Computed values

Within r2SCAN meta-GGA, Ru2MoV [P4/mmm] is found to have a mean Bader charge on vanadium atoms of 1.16 e, a mean Bader charge on molybdenum atoms of 0.59 e and a mean Bader charge on ruthenium atoms of -0.87 e.

Within r2SCAN meta-GGA, Al2Pt3Sc [P63/mmc] is found to have a mean Bader charge on scandium atoms of 1.74 e, a mean Bader charge on platinum atoms of -1.97 e and a mean Bader charge on aluminum atoms of 2.09 e.